Formula & Symmetry & Case & Method & Remark & Result \\
\hline
BaZrSiO5 & C2/c & - & OFR2 & - & calculated widest DOS gap near the Fermi level E_F 4.040 eV; calculated E_LUMO − E_HOMO 4.040 eV \\
Bi2CuO4 & P4/ncc & Cl substituting for O, 1 in 16 & HISS & not the ground state & calculated E_LUMO − E_HOMO 1.197 eV; net spin magnetic moment per cell 3 Bohr magnetons; highest spin magnetic moment among all atomic sites 0.764 Bohr magnetons \\